Within LDA, the (010) surface of Cs2TiF4Cl2 [C2/m] (6.9 Å film) is found to have an electron affinity of 3.82 eV.